First-principles data

When an O atom (bonded to 1 In, 1 Ga and 2 Zn; 3.16 Å from the defect) at interstitial H (charge -1; as a hydroxyl; nearest metals Ga at 2.6 Å, Ga at 2.6 Å, Zn at 3.1 Å, Zn at 3.1 Å and Zn at 3.2 Å) in InGaZnO$_{4}$ quenched into the amorphous state at 3 K ps⁻¹ is calculated with LAK on r²SCAN geometries (remark: such values missed their lab check; a learned potential made the glass; metals trap two of the electrons, and in HSE06 such forms are almost never as stable as charge +1; includes a lasting rearrangement of the glass), the nuclear quadrupole coupling constant C_Q of ¹⁷O is 1.87 MHz.